DFT results

When Li3AuNi2O4 [Fddd, No. 70] is calculated with DFT-r2SCAN, the total magnetic moment per atom is 0.00 μ_B/atom. We ran r2SCAN+rVV10 on HfMoSeTe3 [P3m1] (+1% biaxial strain in the (0001) plane) and found that its electronic density of states near the Fermi level (within about 0.2 eV) is 0.191 states/eV per atom. When GdIn [Pm-3m] is calculated with DFT-r2SCAN, the theoretical Eg is 0.00 eV. When a sheet of SnGeBi4Te8 (-1% uniaxial strain along a shortest lattice vector) is calculated with DFT-HSE06, the E_vac − E_VBM is 5.09 eV. We ran DFT-PBE on WTiO4 [I-4m2] (+2% biaxial strain in the (001) plane) and found that its electronic density of states near the Fermi level (within about 0.2 eV) is 0.412 states/eV per atom, its E_strain is 17.02 meV atom⁻¹ and its average in-plane stress (σxx + σyy)/2 (tensile > 0) is 11.44 GPa. We ran AM05 on Ag2CuIn [I-4m2, No. 119] (fixed Ag2CuAl cell) and found that its electronic density of states near the Fermi level (within about 0.2 eV) is 0.285 states/eV per atom and its average band velocity magnitude at EF is 11.62 10⁵ m/s. When TaNbC2 [P-3m1] is calculated with DFT (LDA), the atomic volume is 11.5 A^3/atom. We ran MACE-MPA-0 (machine-learned potential) on BaSnTi2O6 [P4/mmm, No. 123] and found that its atomic volume is 12.8 A^3/atom.